Calculated properties

Compound  Symmetry  Case  experiment  Functional  E_vac − E_F [eV]
bcc Fe  Im-3m  (111) surface, 4.9 Å film  work function 4.3 eV (single crystal, (111) face)  PW91  3.47
rutile ruthenium oxide  -  (100)-oriented surface, 11.2 Å thick film  RuO2 (P42/mnm): work function 5 eV (approximate, electrode)  GGA-PBE  5.65